Calculated properties

[r2SCAN+rVV10] clean (010)-oriented NiSi surface (Pnma convention, b shorter than a and c), surface Si atom (bonded to 4 Ni and Si, and to O of the adsorbate; 0.2 Å above the adsorbate-free surface's top heavy atom) beside intact adsorbed OH, adsorbed at an areal density of 0.89/nm² (remark: the thin slab distorts; the surface is metastable, as it has a lower form): shortest bond length Si-Ni = 2.26 Å, longest bond length Si-Ni = 2.46 Å, bond length Si-Si = 2.50 Å, bond length Si-O (to the adsorbate) = 1.65 Å